Computed values

| Compound | Space group | observed | Method | Birefringence | Refractive index |
|---|---|---|---|---|---|
| RbIBr2 | Pnma | - | r2SCAN, of the electrons alone, at long wavelengths | 0.539 | 1.977 |
| TlAu3Se2 | P-3m1, No. 164 | - | r2SCAN, of the electrons alone | 0.763 | 3.307 |
| As3PS6 | P1, No. 1 | - | r2SCAN, of the electrons alone | 0.660 | 2.507 |
| TiWO2F6 | Amm2, No. 38 | - | r2SCAN, of the electrons alone | 0.249 | 1.822 |
| stannous sulfate | Pnma, No. 62 | - | r2SCAN, of the electrons alone, at long wavelengths | 0.069 | 1.843 |
| NaAlSiO4 | Pna21 | NaAlSiO4 (nepheline, P63): size of the birefringence 0.004, refractive index 1.542 (at 589 nm) | r2SCAN, of the electrons alone, at long wavelengths | 0.011 | 1.526 |
| KPaO3 | Pnma, No. 62 | - | r2SCAN, of the electrons alone, at long wavelengths | 0.002 | 2.033 |
| LiBaBr3 | Cmcm | - | r2SCAN, of the electrons alone, at long wavelengths | 0.017 | 1.848 |
| calcium peroxide | C2/c, No. 15 | CaO2 (tetragonal, I4/mmm): refractive index 1.895 (at 589 nm) | HSE06, of the electrons alone, at long wavelengths | 0.147 | 1.713 |
| KAlPo2 | I4/mcm, No. 140 | - | r2SCAN, of the electrons alone, at long wavelengths | 0.381 | 2.647 |
| Sn2SBr2 | P-3m1, No. 164 | - | r2SCAN, of the electrons alone, at long wavelengths | 0.647 | 2.827 |
| Mg2Si | Fm-3m | refractive index 4 (at 550 nm, approximate value) | r2SCAN, of the electrons alone, at long wavelengths | 0.000 | 3.570 |
| LiCaSb | Pnma, No. 62 | - | r2SCAN, of the electrons alone, at long wavelengths | 0.042 | 3.011 |
| Zr(OH)2F2·5H2O | P2/c, No. 13 | - | r2SCAN, of the electrons alone, at long wavelengths | 0.061 | 1.551 |
| Be2Os(CN)6 | P-3m1, No. 164 | - | r2SCAN, of the electrons alone, at long wavelengths | 0.233 | 1.697 |
| Li2Ti(BO3)2 | R-3 | - | HSE06, of the electrons alone, at long wavelengths | 0.163 | 1.865 |
| SnBrF | P21, No. 4 | - | r2SCAN, of the electrons alone, at long wavelengths | 0.219 | 2.161 |
| NaBaOI | P4/nmm | - | r2SCAN, of the electrons alone, at long wavelengths | 0.008 | 2.048 |
| LiScS2 | R-3m, No. 166 | - | r2SCAN, of the electrons alone, at long wavelengths | 0.332 | 2.494 |
| TlNdTe2 | R-3m, No. 166 | - | r2SCAN, of the electrons alone | 0.009 | 3.009 |
| Li2PtN2 | P-3m1, No. 164 | - | r2SCAN, of the electrons alone, at long wavelengths | 1.051 | 3.090 |
| YSeCl | Pmmn, No. 59 | - | r2SCAN, of the electrons alone | 0.445 | 2.117 |
| LuIn7P8S32 | I-4, No. 82 | - | r2SCAN, of the electrons alone, at long wavelengths | 0.034 | 2.298 |
| NaScSe2 | P3m1, No. 156 | - | r2SCAN, of the electrons alone, at long wavelengths | 0.510 | 2.384 |
| elpasolite CLLC | Fm-3m, No. 225 | - | r2SCAN, of the electrons alone, at long wavelengths | 0.000 | 1.683 |
| Tl2Ge2Te3 | C2, No. 5 | - | r2SCAN, of the electrons alone, at long wavelengths | 1.530 | 4.860 |
| cesium lead triiodide | P63/mmc, No. 194 | CsPbI3 (phase not stated): refractive index 2.46 (at 435 nm) | r2SCAN, of the electrons alone | 0.076 | 2.051 |
| zirconium trisulfide | P21/m, No. 11 | - | r2SCAN, of the electrons alone, at long wavelengths | 0.565 | 2.641 |
| MgCN2 | R-3m | - | HSE06, of the electrons alone, at long wavelengths | 0.505 | 1.785 |
| PdSnS | P213, No. 198 | - | r2SCAN, of the electrons alone, at long wavelengths | 0.000 | 5.246 |
| K2HgF4 | I4/mmm | - | r2SCAN, of the electrons alone, at long wavelengths | 0.047 | 1.518 |
| Ba3PtTe2 | Immm, No. 71 | - | r2SCAN, of the electrons alone, at long wavelengths | 0.065 | 2.533 |